First-principles data

Calculations on CaScNi₂Al₄ (Amm2, #38) (on the lattice of YScNi2Al4) with HISS+SOC yield a calculated bandgap energy of 0.0 eV. With CAM-B3LYP, we obtain for BaSr2CaS4 (Cmmm) a calculated bandgap energy of 6.1 eV. With HSE06, we obtain for Nb₄Mn (I4/m, #87) (+1% biaxial strain in the (001) plane) a calculated bandgap energy of 0.0 eV. Calculations on AgCu (P6₃/mmc, #194) with vdW-DF3-opt2 yield a calculated bandgap energy of 0.0 eV. With revTPSS, we obtain for Al₈NP₇ (P4̄m2, #115) (at 3 GPa) a calculated bandgap energy of 0.8 eV. With PBEsol+SOC, we obtain for FeNi₂Te₄ (C2/m, #12) (+3% biaxial strain in the (001) plane) a calculated bandgap energy of 0.0 eV. Calculations on ScAlCO (P6₃mc, #186) (-1.6% uniaxial strain along [1-100]) with DD-RSH-CAM yield a calculated bandgap energy of 2.3 eV. With GW (G₀W₀@HSE06), we obtain for MgZn2As2 (P-3m1) (on the lattice of MgZn2P2) a calculated bandgap energy of 0.9 eV.